Calculated properties

r2SCAN+rVV10 gives W3Te2Se4 (#12) a shear modulus of elasticity of 25 GPa and a Young's modulus of 64 GPa.